We ran r2SCAN on Cd substituting for Zr at the I2 intrinsic stacking fault on (0001) in zirconium (Zr) in #194 and found that its shortest interatomic distance from Cd at the site adjacent to the fault plane (closest site) is 3.192 Å, its Cd nearest-neighbour distance far from the fault plane is 3.168 Å and its relaxation volume at a bulk-like site far from the fault plane is -4.2 Å^3.
When one excess Cd atom in hydrogenated a-SiN at 20 at.% H (charge state q = +1, lowest-energy site per supercell, averaged over supercells) is calculated with r2SCAN (remark: this method missed its lab check; the glass is a bond-switching model; the guest binds to a flaw of the glass in some cells), the d_min(Cd–X), X = any neighbouring atom is 2.23 Å.